DFT results

amorphous InGaZnO4 (cooled at 3 K/ps), In atom (bonded to 5 O; 3.97 Å from the defect) at an O vacancy (charge +2; the missing O was bonded to 1 In, 1 Ga and 1 Zn; nearest metals Ga at 2.2 Å, In at 2.3 Å, Zn at 2.3 Å, Zn at 2.7 Å and Zn at 3.2 Å) by DFT (r2SCAN) (remark: such values missed their lab check, which had only other elements; a learned potential made the glass) → quadrupole coupling C_Q of ¹¹⁵In -157 MHz, field-gradient asymmetry η 0.71
a-SiO2 (4.1 OH/nm²), C atom (in C6H16HfN2; bonded to 3 H and N; one of 2 alike) of the adsorbed product of the step O-H* + O-Hf(NEtMe)3* → (O)2Hf(NEtMe)2* + HNEtMe (earlier: Hf(NEtMe)4 binds at O-H and loses NEtMe as HNEtMe), θ = 0.69 nm⁻² by PBEsol ΔSCF on r²SCAN+rVV10 geometries (remark: not checked against measurements; one small patch, and a learned potential made the glass; the surface is metastable, as it has a lower form; the product may have lower forms) → core-level C 1s binding-energy shift (relative to C bonded to 3 H and N in gaseous Hf(NEtMe)4) 0.18 eV
bare Ir(111) surface, Cl atom (bonded to Al, and to Ir of the surface; one of 2 alike) of intact adsorbed AlCl3, θ = 0.98 nm⁻² by PBEsol ΔSCF on r²SCAN+rVV10 geometries (remark: not checked against measurements) → core-level Cl 2p3/2 binding-energy shift (relative to Cl bonded to Al in gaseous AlCl3, after adding the adsorbate-free surface's work function) -2.30 eV
bare Cu(111), ordered monolayer of the phosphonic acid C12H11O3P (R-PO(OH)2 → RPO3H* + ½ H2, R = biphenyl-4-yl), 3.64 molecules per nm², 1 per cell by optB88-vdW on rev-vdW-DF2 geometries (remark: not checked against measurements; noisy by about 0.05 eV) → work function of the uncoated surface 5.08 eV
Cl substituting for Si at the coincidence interface of B20 CoSi(001) with Ti(0001), occupying the Si lattice site 0.4 Å from the boundary plane, 1.15 nm² of interface per impurity atom, 6:15 surface cell coincidence, in-plane misorientation 0°, Ti slab strained by 3.4% and -0.5% by DFT (r2SCAN) (remark: not checked against measurements; an idealized interface, with no sites tried inside the Ti; the partner has distorted; a lower structure may exist; a lower, rearranged form isn't counted; the host has moments that may be an artifact; the interface was relaxed in a higher electronic state) → segregation energy from a substitutional site in bulk CoSi (negative if bound) -2.73 eV
GeSi3 (space group P-4m2, no. 115), Sn_Si defect, ordered alloy, Wyckoff position 2g with 2 Si and 2 Ge neighbors at an average distance of 2.38 Å by DFT (r2SCAN) (remark: may be far off, from a poor partition) → Bader charge of the Sn atom (defect charge 0) 0.26 e
non-crystalline In–Ga–Zn oxide with [In]:[Ga]:[Zn] = 2:1:1, In atom (bonded to 5 O; 3.03 Å from the defect) at interstitial H (charge -1; as H on metal; nearest metals Zn at 1.7 Å, In at 1.9 Å, In at 2.6 Å, Zn at 2.7 Å and In at 3.0 Å) by HSE06 on r²SCAN geometries (remark: such values missed their lab check, which had only other elements; a learned potential made the glass; usually not the lowest form at this charge) → quadrupole coupling C_Q of ¹¹⁵In 220 MHz
Sr-site-substituted SrTiO3 in the perovskite structure (1 Ba per 4 f.u.), (001) film clamped to the lattice of SrVO3, space group Cmm2, pseudocubic axes a ≤ b by r²SCAN+rVV10 (remark: not checked against measurements; for one orientation of the dopants; the cell is polar, so this may be a frozen ferroelectric's response; omits the quantum motion that keeps real SrTiO3 non-polar; includes local shifts around the defects) → ionic polarization from formal charges 25.7 μC/cm²
a-HfO2 (6.7 OH/nm²), reaction SiMe3(NMe2) → SiMe3* + NMe2* (with further changes of bonds; SiMe3(NMe2) = (dimethylamino)trimethylsilane), 1.19 nm² of surface per supercell by ωB97M-V//r²SCAN+rVV10 (remark: r2SCAN+rVV10 missed its lab check on barriers; one patch of a glass that a learned potential made) → activation barrier (from the adsorbed state) 1.47 eV, transition-state energy (relative to the separated reactants) 0.15 eV
monoclinic zirconia, N_i defect, charge 0, spin 1/2, about C1 symmetry, nucleus: Zr with 7 O at 2.08 to 2.32 Å and 1 N at 2.22 Å, 2.22 Å from the atom with the most spin by hybrid DFT (HSE06) (remark: this charge is never the stable one) → quadrupole coupling eQVzz/h of ⁹¹Zr 28.7 MHz, field-gradient asymmetry η 0.32, net spin on the atom (in its Voronoi cell) -0.010 electrons, net s spin on the atom (in its PAW sphere) -0.002 electrons, net d spin on the atom (in its PAW sphere) -0.008 electrons
pristine Ru(0001), reaction [C4H7O2]* + Hf(NMe2)4 → NMe2* + [C4H7O2]Hf(NMe2)3* (Hf(NMe2)4 = tetrakis(dimethylamido)hafnium) at a full inhibitor layer of butanoic acid (bound by nPrCOOH → C4H7O2* + ½ H2; 6.3 per nm²), 1.57 nm² of surface per supercell by optB88-vdW//r²SCAN+rVV10 (remark: not checked against measurements; a surface atom is drawn up, over an unknown barrier; from a constrained structure, not a true saddle; its electronic state is in doubt) → transition-state energy (relative to the separated reactants) 8.14 eV, activation barrier (from the adsorbed state) 8.90 eV
amorphous HfO2 between TiN(001) electrodes with 5.2 more O per nm², Ti atom (bonded to 4 N at 2.02 to 2.20 Å and 2 O at 2.07 to 2.23 Å; 2.2 Å from the defect's centre; in the electrode's outer plane) at an N vacancy (in the electrode's outer plane) in a stack by DFT (r2SCAN) (remark: one small model of the interface; the stack has a lower, rebuilt form; atoms move off their sites) → Bader charge of Ti (ground state) 2.04 e